We ran RPA@PBEsol on CuRuFeAl (F-43m, no. 216) (remark: doubtful: it includes the strain energy of another functional's geometry) and found that its heat of formation is -0.09 eV/atom.
When TaMo2 (Fd-3m) is calculated with optB88-vdW, the heat of formation is 0.06 eV/atom.
We ran RPA@r²SCAN on NiGe (P63/mmc, no. 194) and found that its heat of formation is -0.20 eV/atom.
We ran SevenNet-0 (machine-learned potential) on MgLa3S (Pmmm, no. 47) (remark: doubtful: it relaxed to a cell whose proportions differ from the given one's by over 8%) and found that its heat of formation is -0.72 eV/atom.